Computed values

compound & symmetry & case & theory & result \\
\hline
CdO$_2$Sn & Cm, monoclinic & on the lattice of SnGeO2 & DFT (LDA) & CBM effective mass 0.86 m_e \\
ordered Sn$_{0.5}$Ge$_{0.5}$O$_2$ & P$\bar{4}$2$_1$m, tetragonal & - & hybrid DFT (HSE06) & calculated E$_g$ (direct) 2.390 eV \\